Calculated properties

perovskite BaTiO3 with 1 Zn for Ti and 1 O vacancy in 8 formula units, lowest arrangement found, stress-free, space group Cm, pseudocubic axes a ≤ b ≤ c by PBEsol on r²SCAN+rVV10 geometries (remark: not checked against measurements) => average barium Born charge along a 2.70 e, mean barium dynamical effective charge along the b axis 2.70 e, Born effective charge along c averaged over all Ba ions 2.92 e, average titanium Born charge along a 6.28 e, mean titanium dynamical effective charge along the b axis 6.28 e, Born effective charge along c averaged over all Ti ions 5.46 e